At the vdW-DF3-opt1 level, the neutral point defect Sn_{Si} (site 7 of 7) in triclinic Sn8Si7C (P1, triclinic) (32-site supercell) shows a D(E) averaged from about 0.4 eV below to about 0.4 eV above EF of 0.173 states/eV per atom.

At the DFT (PBEsol) level, the (001) surface plane of tetragonal HfAgZn intermetallic (P4/nmm, tetragonal) (10.7 Å thick layer) shows a D(E) averaged from about 0.2 eV below to about 0.2 eV above EF of 1.154 states/eV per atom.

According to DFT (PBEsol), the neutral point defect v_{Al} (next to 5 Al, 8 Fe and 1 Ta) in tetragonal TaFe4Al3 intermetallic (P4/mmm, tetragonal) (32-site supercell) (remark: doubtful) has a maximum spin magnetic moment on a single atom of 1.811 μB.

According to DFT (PBEsol), trigonal manganese tin fluoride (Mn2SnF6) (P-31m, trigonal) has a lowest zone-centre optic mode frequency (negative when imaginary) of 71.53 cm^-1.

At the HSE12s level, the point defect Hf_{Ta} in tetragonal TiTa2W3 intermetallic (P4/mmm, tetragonal) (1-in-8 replacement) shows a D(E) averaged from about 0.4 eV below to about 0.4 eV above EF of 0.964 states/eV per atom.

At the r2SCAN meta-GGA level, the point defect Hf_{Nb} (next to 3 C and 3 N) in monoclinic Zr3Nb2CN4 (Cm, monoclinic) (1-in-6 replacement) shows an a-axis lattice constant of 5.572 Å, a length of lattice vector b of 3.218 Å, a c-axis lattice parameter of 13.21 Å, a mean dopant–neighbour distance over the 6 closest atoms of 2.257 Å and a per-atom volume change ΔV/V0 of 0.641 %.

At the optB88-vdW level, the point defect As_{Te} (site 2 of 4) in triclinic Cd7Se3Te4 (P1, triclinic) (1-in-8 replacement) (remark: doubtful: it includes the strain energy of another functional's geometry) shows a substitution energy E_sub of 1.36 eV.

According to rVV10, a sheet of La2SnI2 (P-3m1) (2 layers) (remark: doubtful: the gap is so narrow that the bands may be inverted) has a conduction-band effective mass of 0.22 m₀.

At the r2SCAN meta-GGA level, an orthorhombic Hg3STe2(010) slab (Imm2, orthorhombic) (13.4 Å thick layer) shows a γ_surf of 0.13 J/m2.

At the HSE06+D3(BJ) level, a 2D sheet of monoclinic zirconium tin sulfide (ZrSn4S10) (C2/m, monoclinic) (N = 2 layers) shows a theoretical direct band gap of 2.215 eV.

At the DFT-LDA level, the point defect Bi_{Zr} (6-fold site) in Zr3AlC2 MAX phase (P63/mmc, hexagonal) (1-in-18 replacement) shows a D(E) averaged from about 0.4 eV below to about 0.4 eV above EF of 0.345 states/eV per atom.

At the r2SCAN meta-GGA level, Pb substituting for Al in ZrNiCuAl (F-43m) (1 in 8) shows a D(E) averaged from about 0.4 eV below to about 0.4 eV above EF of 0.391 states/eV per atom.

At the HSE06 hybrid DFT level, tetragonal CaYSn2 intermetallic (P4/mmm, tetragonal) shows an enthalpy of formation of -0.68 eV atom⁻¹.

At the r2SCAN meta-GGA level, the point defect Cr_{W} in hexagonal manganese tungsten nitride (MnWN2) (P63/mmc, hexagonal) (1-in-8 replacement) (remark: doubtful) shows a net spin magnetisation per cell of 25.2 μB.

According to DFT-LDA, the (10-10) surface plane of rhombohedral vanadium molybdenum antimonide (V3Mo3Sb2) (R32, rhombohedral) (6.1 Å thick layer) has a D(E) averaged from about 0.2 eV below to about 0.2 eV above EF of 0.908 states/eV per atom.

According to DFT (PBEsol), the (111) surface plane of cubic tricopper silicide (Cu3Si) (Pm-3m, cubic) (10.4 Å thick layer) has a D(E) averaged from about 0.2 eV below to about 0.2 eV above EF of 0.367 states/eV per atom.

In experiments on HfB2 (P6/mmm), the work function is 3.83 eV. At the v2-sregTM level, an AlB2-type hafnium diboride(10-11) slab (19.2 Å thick layer) shows a work function Φ of 4.36 eV.

According to HSE06 hybrid DFT, the (11-20) surface plane of hexagonal CoPdNi2 intermetallic (P-6m2, hexagonal) (7.7 Å thick layer) has a theoretical bandgap energy of 0.00 eV.

At the DFT-LDA level, orthorhombic La3Ga3Al8 intermetallic (Immm, orthorhombic) shows a D(E) averaged from about 0.4 eV below to about 0.4 eV above EF of 0.329 states/eV per atom.

At the HISS level, the (001) surface of tolovkite (IrSbS) (P213) (12.1 Å film) (remark: doubtful: it includes the strain energy of another functional's geometry) shows a γ_surf of 1.40 J/m2.

At the HSE06 hybrid DFT level, a D022 TaNi3(100) slab (7.2 Å thick layer) shows a D(E) averaged from about 0.2 eV below to about 0.2 eV above EF of 0.467 states/eV per atom.

According to r2SCAN+SOC, a 2D sheet of monoclinic Hf2ZrS4Te2 (C2/m, monoclinic) (1-layer) has an EA of 4.90 eV.

According to PET-OMAD-S (machine-learned potential), orthorhombic Ru5AuGa6 intermetallic (Immm, orthorhombic) has a compression modulus of 193 GPa.

At the LC-ωPBE level, Ni substituting for Mn in KMnF3 (Pnma) (1 in 8) (remark: not the ground state) shows a theoretical largest energy gap near the Fermi level of 9.201 eV, a theoretical energy gap between occupied and unoccupied states of 9.201 eV, a net spin magnetisation per cell of 37 μB and a maximum spin magnetic moment on a single atom of 4.457 μB.